{"compound": "argon impurity at the (10-11)[1-210] symmetric tilt boundary in hexagonal close-packed ruthenium", "system": "one solute atom per 0.66 nm²", "method": "r²SCAN", "remark": "this method missed its lab check", "E_seg,min (from a bulk Ru substitutional site, negative if bound) [eV]": -0.96}